r2SCAN gives La2FePdGe4 (space group #38) a volume of 20.7 Å³ per atom.
r2SCAN+rVV10 predicts that MgCdIn4Se8 (space group R3m) has a volume of 25.9 Å³ per atom.
r2SCAN+rVV10 gives RbKSe3 (space group #36) a volume of 31.4 Å³ per atom.
r2SCAN gives Na2Tl2OsO6 (space group #12) a volume of 15.5 Å³ per atom.
r2SCAN predicts that La3Ga2Al9 (space group Immm) has a volume of 21.0 Å³ per atom.
r2SCAN+U+rVV10 predicts that LiCr3Cl8 (space group #166) has a volume of 21.2 Å³ per atom.
r2SCAN predicts that LiTlTc2O8 (space group #12) has a volume of 16.7 Å³ per atom.
r2SCAN predicts that La3Pd2Ag4 (space group #12) has a volume of 23.9 Å³ per atom.